DFT results

[r2SCAN+rVV10] AcLaBr4F2 in P-6m2: magnetic moment per atom = 0.0 μB per atom
[r2SCAN] LiSnCN3 in R3m: magnetic moment per atom = 0.0 μB per atom